Calculated properties

Calculations on bcc Nb(001) (11.6 Å thick film) with optB86b-vdW yield a density of states within about 0.2 eV of the Fermi energy of 1.318 states/eV per atom.

With PBE, we obtain for KPt2Se3 [R-3m] a length of lattice vector a of 7.530 Å and a cell length c of 19.70 Å.